Simulation summary

DFT (r2SCAN) predicts that orthorhombic LiBiCu$_2$Fe$_4$O$_{12}$ (Immm) has a V/N of 9.7 Å3/atom. hybrid DFT (HSE06) gives triclinic (NH$_4$)$_2$K$_3$Al$_4$TaF$_{22}$ (P1) a V/N of 12.1 Å3/atom. r2SCAN+U gives Zn3Mn5O8 (P63mc) a modulus of rigidity (G) of 31 GPa and a Young's modulus E of 85 GPa. DFT (r2SCAN) predicts that monoclinic CuZnO$_2$ (C2/m) has a bulk elastic modulus of 161 GPa. DFT (r2SCAN) gives orthorhombic Pt$_3$AgO (Pmmm) (remark: the magnetic order is undecided) a net magnetization of 0.07 μB/atom. DFT (r2SCAN) predicts that hexagonal Co$_3$Pt (P$\bar{6}$m2) has a ρ$_{calc}$ of 12.65 g cm⁻³, a signed distance to the hull of all other phases (positive above) of 130 meV per atom, a cohesive energy E$_c$ of 4.95 eV per atom and a DOS at E$_F$ of 0.78 per eV per atom. DFT (r2SCAN) predicts that rhombohedral Zr$_3$C (R$\bar{3}$c) has a net magnetization of 0.00 μB/atom. r2SCAN+rVV10 gives Cs2Cu2Te7Se (P21) a ρ$_{calc}$ of 5.55 g cm⁻³, a signed distance to the hull of all other phases (positive above) of 17 meV per atom and a cohesive energy E$_c$ of 2.94 eV per atom. Experiment gives FeVO3 (phase not stated) a Curie temperature of 445 K (approximate; small spontaneous net moment vanishes, vibrating coil magnetometer). r2SCAN+U fit to orders, Monte Carlo predicts that FeVO3 (R-3) (transition: Curie) has a T$_C$ from J$_{ij}$ fitted to energies of spin configurations of 546 K. r2SCAN+rVV10 gives triclinic MnPt$_2$AsF$_3$ (P$\bar{1}$) a ρ$_{calc}$ of 8.51 g cm⁻³, a signed distance to the hull of all other phases (positive above) of 74 meV per atom, a cohesive energy E$_c$ of 4.76 eV per atom and a DOS at E$_F$ of 0.29 per eV per atom. r2SCAN+U predicts that Cu2VO3 (C2/m) has a heat of formation of -1.46 eV per atom. r2SCAN+rVV10 predicts that tetragonal Ge$_2$SiP$_4$ (I$\bar{4}$) has a heat of formation of -0.04 eV per atom.